| crystal | symmetry | theory | mean Bader charge (K) [e] | mean Bader charge (Na) [e] | mean Bader charge (F) [e] |
|---|---|---|---|---|---|
| KNaF2 | R-3m | r²SCAN | 0.86 | 0.90 | -0.88 |